compound & system & theory & remark & closest Cu(ads)–Al(surf) contact [Å] & closest O(ads)–Al(surf) contact [Å] & closest C(ads)–Al(surf) contact [Å] & max. C-C bond length (adsorbate) [Å] & Cu–O bond length in the adsorbate [Å] & r$_{max}$(C–O), adsorbate-internal bonds [Å] \\
\hline
Cu(P(CH3)3)(acac) adsorbed on Al-terminated θ-CuAl2(001) precovered with 5.5 CH3 per nm² & 1.83 nm² cell, acac: acetylacetonate & rev-vdW-DF2 & the surface itself rearranges; the layer rearranges into a higher form than its reference, and a lower one may exist; it may split as it lands & 2.42 & 1.84 & 2.11 & 1.52 & 2.15 & 1.52 \\